Computed values

When NaIr3B (P6/mmm) is calculated with HSE, the formation energy per atom is 0.03 eV/atom.